DFT results

DFT (PBEsol) run on In2PSb (#160), (11-20)-oriented surface, thickness t = 4.4 Å finished: ionization potential (IP) = 5.09 eV
revPBE run on HfTiS4 (#7), (010)-oriented surface, thickness t = 6.2 Å finished: ionization potential (IP) = 6.43 eV